| crystal | symmetry | functional | result |
|---|---|---|---|
| orthorhombic Sn$_{2}$SbVO$_{6}$ | Pmm2, #25 | revPBE | net magnetization 0.08 μB/atom |
| rhombohedral ordered ScIn$_{0.5}$Ga$_{0.5}$Se$_{3}$ | R3, #146 | HSEsol | computed minimum direct band gap 1.234 eV |